Computed values

HSE06 ΔSCF on r²SCAN+rVV10 geometries run on dimerized Si(100) (2×1) fully covered by NH2/H pairs, one per dimer, with the NH2 groups in line along one side of the row, surface Si atom (bonded to 3 Si, and to Si of the adsorbate; 1.7 Å below the adsorbate-free surface's top heavy atom) beside reacted Si2H6 (split into H5NSi (with NH2 from the slab, with no bond to the surface) and SiH3 (on Si)), coverage 0.85 per nm² (remark: its lab check passed, but had no case like this; other products may be lower) finished: Si 2p3/2 BE (vs. E_vac of the adsorbate-free surface, one-point calibration to experiment) = 103.52 eV, binding energy offset of the silicon 2p3/2 photoemission peak from the substrate's own peak = 0.16 eV